According to PBE+rVV10L, a nanosheet of HfSeTe (bilayer, parallel stacking, Te over Te) (remark: doubtful) has a work function of 4.88 eV. According to optB86b-vdW, a sheet of MoS2 (two layers, parallel, S over S) has a calculated band gap of 1.54 eV. At the optB88-vdW level, a nanosheet of PtNiSe2 (bilayer, 180° twist, Se on top of Pt) (remark: doubtful) shows a work function of 5.13 eV. According to HSE06@PBE, MgCd3Se2S2 (Cmm2) (1 + 1 superlattice) has a calculated band gap of 1.99 eV. At the Stillinger-Weber (force field) level, Hg2Zn2TeSSe2 (P3m1) (3/3 SL) shows a bulk modulus of 67 GPa. According to PBE, Sc2Nb2AuAg (Cm) has an energy of formation of -0.11 eV/atom. According to PBEsol, CaPbCl4 (R-3m) (1 + 1 superlattice) has a volume of 25.9 Å³/atom. At the rev-vdW-DF2 level, a nanosheet of boron antimonide shows an electron affinity of 4.29 eV. At the SevenNet-0 (machine-learned potential) level, HgZnSTe (P3m1) shows an elastic constant C44 of 11.49 GPa and a highest zone-centre vibration of the computed cell of 239.3 cm⁻¹. At the SevenNet-0 (machine-learned potential) level, chalcopyrite AGSe shows an energy of formation of -0.46 eV/atom. When it is measured, the formation enthalpy is -239.4 kJ/mol (298 K, EMF). According to PBEsol, AgPt (Pmmm) (3 + 3 superlattice) has a density of 16.04 g/cm³, a mean distance to the nearest neighbour of 2.765 Å, a lattice constant a of 2.784 Å, a lattice constant b of 3.963 Å, a lattice constant c of 8.529 Å and a mean distance from Pt to its 12 nearest neighbours of 2.796 Å. According to LDA, a nanosheet of molybdenum ditelluride has an energy of formation of -0.19 eV/atom. At the rev-vdW-DF2 level, a nanosheet of zirconium disulfide shows an ionization energy of 6.55 eV. At the PET-OMat-S (machine-learned potential) level, FeCoPtNi (P4/mmm) shows a volume of 12.4 Å³/atom. At the PBEsol level, CoNi2Cu (P3m1) shows an energy of formation of 0.05 eV/atom. According to r2SCAN, TaTiNb2Re4 (P2/m) (1/1 SL) has an energy of formation of -0.28 eV/atom.